Simulation summary

Compound & Space group & Method & Lowest optical phonon frequency at Γ (imaginary shown as negative) [cm^-1] \\
\hline
ordered Sn0.4Ge0.6Se0.2Te0.8 & No. 44 & PBEsol & -36.38 \\
Co6BSn2 & No. 225 & PBEsol & 106.5 \\
V3Cr & No. 123 & PET-OMat-S (machine-learned potential) & 142.8 \\
LuBiO4 & No. 15 & SevenNet-l3i5 (machine-learned potential) & 79.98 \\
TaMoS3Se & No. 8 & rVV10 & 100.6 \\
La3Pd3Ge & Imm2 & PBEsol & 44.83 \\
ZrTi2Fe3 & No. 123 & r2SCAN & 107.7 \\
ordered HfAs0.5P0.5 & No. 160 & PBEsol & 125.0 \\
SrNbIr & No. 129 & PBEsol & 77.97 \\
V2Pd5 & No. 15 & MEAM (force field) & 89.84 \\
ZrTiMoPd & No. 216 & EAM (force field) & 157.5 \\
RhPd2Cu5 & No. 139 & PBEsol & 115.9 \\
Y2HfGa2 & No. 127 & PBEsol & 56.71 \\
Pd6ZnSi & No. 139 & PBEsol & 103.5 \\
Ru2PtCuAl2 & No. 123 & PET-MAD-S 1.6 (machine-learned potential) & 88.95 \\
La3Ag2Al4 & No. 12 & SevenNet-l3i5 (machine-learned potential) & -40.73 \\